First-principles data

non-crystalline In–Ga–Zn oxide with [In]:[Ga]:[Zn] = 2:1:3, O atom (bonded to 1 Ga and 2 Zn; 2.86 Å from the defect) at an O vacancy (charge +2; the missing O was bonded to 1 Ga and 3 Zn; nearest metals Zn at 2.3 Å, Zn at 2.4 Å, Zn at 2.6 Å, Ga at 3.0 Å and Zn at 3.4 Å); r2SCAN (remark: not checked against measurements; a learned potential made the glass; without the cell's charged background, about 0.2 eV higher per unit of positive charge; with the core hole its sign may differ); initial-state chemical shift of the O 1s binding energy from its mean in the defect-free film 0.02 eV; defect-induced initial-state shift in the O 1s binding energy of the same atom 0.18 eV
Mg-substituted rocksalt SrO (2 Mg_Sr per 16-f.u. cell), one quasi-random cell, stress-free, space group Cm, pseudocubic axes a ≤ b ≤ c, single domain at 0 K and fixed strain; LDA (remark: the same calculation in r2SCAN+rVV10 missed its lab check); minimum principal static relative permittivity 19.4; intermediate principal static dielectric constant 20.3; maximum principal static relative permittivity 39.1
gaseous MoCl(NCMe)2, name: bis(acetonitrile)chloromolybdenum; binary-encounter-Bethe (BEB) theory on G0W0 levels//ωB97X-D3(BJ) (remark: not checked against measurements); maximum total ionisation cross section by electron impact 22.4 Å²; position of the maximum in the electron ionisation cross-section 74 eV
Al₃Os₂ [I4/mmm, No. 139], free-standing (110) nanofilm (thickness 0.66 nm), 3 atomic layers; PBEsol on rescaled r2SCAN geometries (remark: this method missed its lab check on elements' work functions); work function 4.87 eV